Formula  Space group  Case  Functional  Remark  Result
amorphous In-Ga mixed oxide with a molar In-to-Ga ratio of 1:2  -  O atom (bonded to 1 In and 2 Ga; 2.80 Å from the defect) at an O vacancy (charge +2; the missing O was bonded to 1 In and 2 Ga; nearest metals Ga at 1.8 Å, In at 2.1 Å, Ga at 2.6 Å, Ga at 3.2 Å and In at 3.3 Å)  r2SCAN  not checked against measurements; a learned potential made the glass; includes a lasting rearrangement of the glass; without the cell's charged background, about 0.2 eV higher per unit of positive charge; with the core hole its sign may differ  initial-state chemical shift of the O 1s binding energy from its mean in the defect-free film 0.22 eV; change in the atom's initial-state O 1s binding energy on introducing the defect 0.30 eV
Si-doped BAs (F-43m, 6.25% of As sites substituted, 2.3×10²¹ cm⁻³)  -  periodic neutral impurities, r2SCAN lattice of the undoped host, spin-orbit coupling neglected  TASK on r2SCAN geometries  not checked against measurements  E_V − E_F (undoped host with the same number of holes in jellium) 0.667 eV
a single Cu adatom on Al(111) under 1.5% of biaxial tension  -  -  transition-state theory on PBEsol with r2SCAN+rVV10's prefactor  not checked against measurements; only a scale, as the barrier is under 3 kT  surface-diffusion hop rate per path, lowest-barrier direction, 25 °C 7.7e+11 s⁻¹; surface-diffusion hop rate per path, lowest-barrier direction, 100 °C 1e+12 s⁻¹; surface-diffusion hop rate per path, lowest-barrier direction, 250 °C 1.3e+12 s⁻¹; surface-diffusion hop rate per path, lowest-barrier direction, 400 °C 1.6e+12 s⁻¹
interstitial H near the interface of Hf0.5Zr0.5O2/SiO2 on Si(001)  -  0.6 Å into the amorphous SiO2 from interface 2, the first interface of SiO2 with Hf0.5Zr0.5O2, bonded to 1 O at charge +1, bonded to 1 Hf at charge -1  HSE06  one site in one model; its depth differs with its charge; this method missed its lab check  +1/-1 trap level above the silicon valence band edge 0.48 eV; separation of the Si conduction-band bottom from the +1/-1 charge-state transition level, E_CBM − ε 0.65 eV; (+1/-1) charge transition level above the VBM of amorphous SiO2 4.00 eV; (+1/-1) charge transition level below the CBM of amorphous SiO2 3.47 eV; (+1/-1) charge transition level above the VBM of amorphous Hf0.5Zr0.5O2 3.58 eV; (+1/-1) charge transition level below the CBM of amorphous Hf0.5Zr0.5O2 1.72 eV
elementary step CH4* → CH3* + H* on the CH3-precovered (5.2 per nm²) Si-terminated NiSi2(111) surface  -  simulation cell of 1.15 nm² in the surface plane  rev-vdW-DF2  this method missed its lab check on clean surfaces' barriers  activation barrier relative to the adsorbed reactant 1.73 eV; E_a of the reverse step, with the products adsorbed apart as the reference 1.80 eV; transition-state energy referenced to the vapour-phase reactant 1.57 eV; change in transition-state energy from the clean surface, with both energies relative to the gas 0.07 eV
a-Si3N4 surface at coverages of 4.3 nm⁻² for NH2 and 4.3 nm⁻² for NH  -  etch step (*N)2(*NH)Si(NH2) + HF(g) + HF(g) → (*N)2SiF(NH2)···*NH2 + HF(g) (HF adding across the Si-N back bond (to *NH), with a second HF as the proton's relay), at the Si coordinated before reaction to four N (1.71, 1.71, 1.81, 1.85 Å), 1.16 nm² cell  RPBE//r2SCAN+rVV10  not checked against measurements; a proton is already shared or passed in the adsorbed state; one patch of a glass that a learned potential made; one site of one small amorphous model; the surface is metastable, as it has a lower form  energy of co-adsorption of both molecules prior to reaction (exothermic negative) -1.16 eV
amorphous Ga2O3 (a-Ga2O3)  -  Ga atom (bonded to 4 O; 2.76 Å from the defect) at an O vacancy (charge +2; the missing O was bonded to 3 Ga; nearest metals Ga at 1.7 Å, Ga at 2.0 Å, Ga at 2.8 Å, Ga at 3.3 Å and Ga at 3.3 Å)  HSE06 on r2SCAN geometries  such values missed their lab check; a learned potential made the glass; includes a lasting rearrangement of the glass  ⁷¹Ga quadrupolar coupling constant C_Q 23.2 MHz
Si-H bond oxidation by H2SO5 in water (SiGe cluster model SiH(GeH3)2-H)  -  one-step oxidation mechanism, with 3 additional explicit waters, etchant as a preformed complex at 1 M  ωB97M-V/C-PCM//B3LYP-D4  this method missed its lab check  Gibbs free energy of the reactant complex relative to the separated reactants at 25 °C 39.8 kJ mol⁻¹; relative Gibbs energy of the post-reaction complex (25 °C, separated reactants as zero) -387.7 kJ mol⁻¹
W  Pm-3n  S bound to a monovacancy, the lowest of the inequivalent W sites, equilibrium vacancy concentration, 1 bar S2, compound formation suppressed  RPBE on rescaled r2SCAN geometries  not checked against measurements  log10 of the sulfur solubility (atoms per host atom) at 100 °C -27.2; log10 of the sulfur solubility (atoms per host atom) at 400 °C -17.0; log10 of the sulfur solubility (atoms per host atom) at 800 °C -12.2
Ge(111), with one H on each top Ge atom  -  etch step (*Ge)GeH3 + HF(g) + H2O(g) → *GeH + GeH3F(g) + H2O(g) (HF breaking the last Ge-Ge back bond, with H2O as the proton's relay), 1.25 nm² cell  transition-state theory on HSE06-D3(BJ)//r2SCAN+rVV10 with a ωB97M-V cluster correction  r2SCAN+rVV10 missed its lab check on barriers  log10 k (k in s⁻¹, reaction from the adsorbed state, 25 °C) -18.1; log10 k (k in s⁻¹, reaction from the adsorbed state, 250 °C) -6.1; log10 k (k in s⁻¹, reaction from the adsorbed state, 600 °C) 0.2
Al:MgZnO2 (Pmc2₁) at [Al] = 6.6×10²⁰ cm⁻³, i.e. 3.12% of the Zn sites  -  ordered alloy supercell, periodic charge-neutral doping, pristine r2SCAN lattice constants, SOC not included  LAK on r2SCAN geometries  not checked against measurements  cell volume times rms matrix element of the dopant potential between conduction states separated by 0.56 Å⁻¹ and lying 0.78 eV from the band edge 41 eV Å³
amorphous Ga-Zn mixed oxide with a molar Ga-to-Zn ratio of 5:1  -  O atom (bonded to 2 Ga and 1 Zn; 3.39 Å from the defect) at an O vacancy (charge 0; the missing O was bonded to 3 Ga; nearest metals Ga at 1.5 Å, Ga at 1.7 Å, Ga at 2.4 Å, Ga at 3.1 Å and Ga at 3.4 Å)  LAK on r2SCAN geometries  such values missed their lab check; a learned potential made the glass  NQCC C_Q for ¹⁷O 4.71 MHz
Se-substituted 2H-WS2 (P63/mmc, 6.25% of the S sublattice, 2.3×10²¹ dopants/cm³)  -  bulk layered host at its undoped r2SCAN+rVV10 lattice constants, regularly spaced neutral dopants, without spin-orbit effects  HSE06 on r2SCAN+rVV10 geometries  this method missed its lab check  computed doped-minus-undoped band gap difference using the host-like band edges -0.033 eV
reaction Ni(CH2CHCH2)(Cp)* → Ni(CH2CHCH)(Cp)* + H* on Ni-terminated δ-Ni2Si(100) (axes b < a < c) precovered with 2.9 N(CH3)2 per nm²  -  simulation cell of 1.05 nm² in the surface plane  harmonic transition-state theory on rev-vdW-DF2  this method missed its lab check on clean surfaces' barriers; the surface itself rearranges; the layer rearranges into a higher form than its reference, and a lower one may exist; may be too fast, as any rise to the separated fragments isn't counted  base-10 logarithm of the reaction probability per incident gas molecule at 300 °C, if not blocked by the layer -0.5
amorphous InGaZnO4 cooled from the melt at 3 K/ps  -  H atom (neighbours Ga at 1.56 Å (which has 3 O); nearest O at 2.66 and 2.68 Å) at an O vacancy holding one H (charge -1; as H on metal; the missing O was bonded to 3 Ga; nearest metals Ga at 1.7 Å, Ga at 2.0 Å, Ga at 2.2 Å, Ga at 3.0 Å and Zn at 3.3 Å)  r2SCAN  such values missed their lab check, which had only other elements; a learned potential made the glass; metals trap two of the electrons, and in HSE06 such forms are almost never as stable as charge +1  ²H quadrupole coupling C_Q (eQV_zz/h) 0.084 MHz; asymmetry parameter η of the electric field gradient tensor 0.04
monoclinic HfO2  P21/c  Sr on Hf's site next to Ta on Hf's site, charge -2, spin 1/2, about C1 symmetry, nucleus: Hf with 7 O at 2.04 to 2.25 Å, 3.54 Å from the atom with the most spin  PBEsol on HSE06 geometries  -  spin-up minus spin-down electron count in the atom's Voronoi cell 0.008 electrons
*CHC(C)N → *CHCC + *N on the Co/Si-terminated CoSi2(110) facet  -  -  harmonic transition-state theory on r2SCAN+rVV10//rev-vdW-DF2  the same calculation in rev-vdW-DF2 missed its lab check on barriers  base-10 logarithm of the forward reaction rate constant in s⁻¹ at 200 °C -0.6; base-10 logarithm of the forward reaction rate constant in s⁻¹ at 300 °C 1.9; base-10 logarithm of the forward reaction rate constant in s⁻¹ at 400 °C 3.7; log10 of the reverse rate constant in s⁻¹ at 300 °C, per site at unit coverages 7.0
substitutional tin (Sn_In) with additional fluorine near the a-HfO2/a-In2O3 heterointerface  -  distance from interface 1 into the amorphous In2O3: 3.0 Å  r2SCAN  one site in one model; not checked against measurements  binding energy (positive if bound) relative to interstitial F 5.8 Å into the amorphous In2O3, Fermi level at mid-gap of amorphous In2O3 0.16 eV; E_b (positive if bound) vs. interstitial F 5.8 Å into amorphous In2O3, E_F at the conduction band minimum of amorphous In2O3 0.16 eV
the gas-phase ligand exchange Cu(P(CH3)3)(acac) + SiH3N(CH3)2 → Cu(N(CH3)2)(P(CH3)3) + SiH3OC(CH3)(CHC(CH3)(O))  -  acac: acetylacetonate  ωB97X-D3(BJ)  -  ΔS_rxn at 298 K and 1 bar 5.5 J/(mol K); ΔZPVE from reactants to products -0.2 kJ mol⁻¹
amorphous oxide with a metal composition of In:Ga:Zn = 1:3:6  -  O atom (bonded to 1 In and 3 Zn; 3.37 Å from the defect) at an O vacancy holding one H (charge -1; as H on metal; the missing O was bonded to 1 Ga and 3 Zn; nearest metals Zn at 1.5 Å, Ga at 1.7 Å, Zn at 2.0 Å, Zn at 2.3 Å and Ga at 3.5 Å)  r2SCAN  such values missed their lab check; a learned potential made the glass; metals trap two of the electrons, and in HSE06 such forms are almost never as stable as charge +1  NQCC C_Q for ¹⁷O 1.50 MHz; asymmetry parameter η of the electric field gradient tensor 0.67
SiC  P63mc  interstitial N at the Si core of the basal 90° Shockley partial, 4H polytype, Burgers vector 1/3⟨1-100⟩, line along ⟨11-20⟩, glide plane (0001), core structure: glide set, with the double-period reconstruction, one defect per 12.3 Å of line  r2SCAN  -  nearest-neighbor distance of N in bulk, q = 0 1.38 angstrom; q_Löwdin(N), bulk, defect charge 0 -0.73 e; m_Hirshfeld(N) in the bulk, q = 0 0.10 μ_B; bulk defect relaxation volume (q = 0) 11.5 Å3
reaction of adsorbed Ir(CH2CHCH2) with adsorbed H to give adsorbed Ir and adsorbed CH3CHCH2 on the (100) surface of iridium  -  -  optB88-vdW//rev-vdW-DF2  this method puts whole depositions too far uphill  reaction energy E_rxn, non-interacting separate adsorbates 0.44 eV
water attack on SiH(GeH3)(OH)–H (molecular model of SiGe) with Si–H bond scission in the aqueous phase  -  associative pathway in pure water, 3 extra explicit H2O  r2SCAN-D4/SMD//B3LYP-D4  this method missed its lab check  Gibbs free energy barrier at 25 °C (largest rise from the reactants or any preceding minimum) 79.9 kJ mol⁻¹; log10 of the per-bond transition state theory rate in s⁻¹ at 25 °C in pure H2O -1.2
amorphous Ga-Zn mixed oxide with a molar Ga-to-Zn ratio of 1:5  -  Zn atom (bonded to 4 O; 2.55 Å from the defect) at interstitial H (charge -1; as a hydroxyl; nearest metals Zn at 2.4 Å, Zn at 2.5 Å, Zn at 2.5 Å, Zn at 2.6 Å and Ga at 2.8 Å)  r2SCAN  not checked against measurements; a learned potential made the glass; metals trap two of the electrons, and in HSE06 such forms are almost never as stable as charge +1; includes a lasting rearrangement of the glass; without the cell's charged background, about 0.2 eV higher per unit of positive charge; with the core hole its sign may differ  initial-state chemical shift of the Zn 1s binding energy from its mean in the defect-free film 0.47 eV; change in the atom's initial-state Zn 1s binding energy on introducing the defect 0.20 eV
monoclinic ZrO2  P21/c  interstitial Zr, net spin 0 μB at charge +4 and 1 μB at charge +3  HISS  an unsure charge correction; the host also self-traps holes; such values missed their lab check  free-to-bound emission linewidth at 0 K (hole capture in charge state +3) 0.54 eV
surface reaction ScCl3(ads) → ScCl2(ads) + Cl(ads) on Al/Sc-terminated Al3Sc(111) initially covered with CH3 at 8.6 per nm²  -  simulation cell of 1.16 nm² in the surface plane  optB88-vdW//rev-vdW-DF2  the same calculation in rev-vdW-DF2 missed its lab check on clean surfaces' barriers; the layer rearranges into a higher form than its reference, and a lower one may exist; only an estimate, as no saddle converged  activation barrier relative to the adsorbed reactant 1.75 eV
wurtzite GaN  P63mc  Al on Ga's site next to Zn on Ga's site, charge 0, spin 1/2, about C1 symmetry, nucleus: N with 3 Ga at 1.95 Å and 1 Zn at 2.24 Å, with the most spin  DD-PBE0 on HSE06 geometries  -  ¹⁴N isotropic hyperfine coupling constant 19.0 MHz; ¹⁴N dipolar HFCC A_dip (A∥ = A_iso + 2A_dip) 25.0 MHz; e²Qq/h (¹⁴N) 3.32 MHz; spin-up minus spin-down electron count in the atom's Voronoi cell 0.518 electrons
AlAs  F-43m  substitutional Be on the Al site at the As-core 30° Shockley partial, Burgers vector 1/6⟨112⟩, line along ⟨110⟩, glide plane (111), core structure: glide set, with its core atoms paired along the line, one defect per 16.1 Å of line  r2SCAN  -  nearest-neighbor distance of Be in bulk, q = -1 2.31 angstrom; q_Löwdin(Be), bulk, defect charge -1 1.38 e
product complex of the gas-phase protolysis Co(EtCp)2 + HCl → Co(EtCp)Cl + EtCpH  -  doublet; EtCpH: 1-ethylcyclopentadiene  ωB97M-V//ωB97X-D3(BJ)  not checked against measurements  enthalpy at 298 K with respect to the infinitely separated reactants -28.8 kJ mol⁻¹
unsupported (0001) slab of corundum-type α-Al2O3 (space group R-3c) containing 7 cation layers  -  indexed on a 4.8 × 4.8 × 13.0 Å cell, 2×2 supercell, clean, 1 La substituting for Al per 78 Å² cell in the second cation layer  one-shot HSE06 on r2SCAN+rVV10 orbitals and geometries  the same calculation in r2SCAN+rVV10 missed its lab check  segregation energy E_seg relative to the centre of the film (negative if favourable) -1.742 eV per La
polar orthorhombic (Pca21) Hf0.5Zr0.5O2 with Tb on 6.25% of the cation sites and compensating vacancies on 1.56% of the O sites  -  stress-free, one quasi-random Hf15Zr15Tb2O63 cell, single domain, axis 1 the long one and 3 along the polarization as counted from fluorite  r2SCAN  not checked against measurements  stiffness matrix element C44 85 GPa; stiffness matrix element C55 76 GPa; stiffness matrix element C66 113 GPa
near-interface N dangling bond back-bonded to two Si for Si3N4 on polar Al0.25Ga0.75N faces  -  2.4 Å into the amorphous Si3N4 from interface 2, the N face, (000-1), of Al0.25Ga0.75N against Si3N4, total charge 0, reaction: N-H + H′2 → N-H′ + HH′  r2SCAN+rVV10  one path at one site in one model; an end point may not be fully relaxed; the path dips below its end; not checked against measurements  E_final − [E(isolated neutral passivated site) + E(H2, gas)] 0.24 eV